DFT results

A Zn atom (bonded to 4 O; to 5 O without the defect; 3.72 Å from the defect) at an O vacancy (charge +2; the missing O was bonded to 2 In, 1 Ga and 1 Zn; nearest metals Ga at 2.1 Å, In at 2.4 Å, Zn at 2.6 Å, In at 2.8 Å and Zn at 3.2 Å) in am-InGaZnO$_4$ was studied in HSE06 on r2SCAN geometries (remark: such values missed their lab check; a learned potential made the glass; includes a lasting rearrangement of the glass), where its ⁶⁷Zn quadrupole coupling constant (C_Q) equals 24.8 MHz.

(cyclopentadienyl)trimethoxohafnium adsorbed on methylated amorphous SiO2 (a model of SiOCH), with 2.8 Si-CH3 and 1.4 OH per nm² (1.45 nm² cell) was studied in transition-state theory on ωB97M-V//r2SCAN+rVV10 (remark: not checked against measurements; one patch of a glass that a learned potential made; the slab may have a lower form), where its activation energy for molecular desorption from the Arrhenius equation at 250 °C equals 1.10 eV, its lg(k$_{des}$/s⁻¹), molecular desorption, T = 150 °C equals 8.5, its lg(k$_{des}$/s⁻¹), molecular desorption, T = 250 °C equals 11.1 and its lg(k$_{des}$/s⁻¹), molecular desorption, T = 350 °C equals 12.7.